With DFT-HSE06, we obtain for Tm₂SeS₂ (C2) (remark: 4f levels left out) a calculated band gap of 3.13 eV.
With DFT-r2SCAN, we obtain for Ba₂HfReO₆ (Fm3̄m) an enthalpy of formation of -2.98 eV per atom.
With DFT-HSE06, we obtain for Rb₂KCdF₅ (P4/mmm) a calculated band gap of 5.85 eV.
Calculations on KNaTl₂S₄ (P4/mcc) with DFT-r2SCAN yield a total magnetic moment per atom of 0.00 μ_B/atom.
Calculations on Li₈Sb₂O₈(O₂) (P1̄) with DFT-r2SCAN yield an enthalpy of formation of -1.89 eV per atom.
Calculations on LaFeRh₄ (Cmmm) with DFT-PBE yield a D_calc of 9.76 g/cm³, an energy above the convex hull of competing phases of 84 meV/atom, a cohesive energy Ec of 5.63 eV per atom and a density of states at the Fermi level of 1.23 per eV per atom.
With DFT-r2SCAN, we obtain for GaRuO₄ (P2₁/c) a current spin polarization P (maximized over direction) of 0.0 %, a maximum altermagnetic spin splitting of 0.00 eV, an avg. altermagnetic splitting ΔE_avg of 0.000 eV and an energy of the lowest non-altermagnetic order relative to the lowest altermagnetic order of -3.1 meV per magnetic atom.
With DD-r²SCANH with spin-orbit coupling, we obtain for BaGaF5 (P212121) a calculated band gap of 11.85 eV.
Calculations on Hg₂Ni₃F₁₂ (R3̄) (element: Ni) with PBEsol+U+V (U and V by linear response) yield a maximum atomic moment m_max within PBEsol+U+V of 1.74 μ_B.
With DFT-HSE06, we obtain for RbNaCdO2 (Pnma) a total magnetic moment per atom of 0.00 μ_B/atom.
With DFT-r2SCAN, we obtain for Mn₃Ni₄As₃ (I4̄m2) a K0 of 133 GPa.
Calculations on GdPt₄In (F4̄3m) with DFT-r2SCAN yield a rigidity modulus of 59 GPa and a modulus of elasticity of 159 GPa.